Computed values

Within r2SCAN+rVV10, a gain peak (mostly the symmetric C-H stretch of CH3 bonded to N) in the infrared difference spectrum (after less before, reacting groups only, field normal to the surface, 20 cm-1 line width) of the step Ge-H* + Hf(NEtMe)4 → Ge-Hf(NEtMe)3* + HNEtMe on Ge(100)-(2×1)-H phase with all dimers doubly occupied as H–Ge–Ge–H (1.3 nm² cell) (remark: not checked against measurements; the product may have lower forms) is found to have an integrated absorption intensity A gained per cell, as for one IR line of equal height of 8.2 km/mol.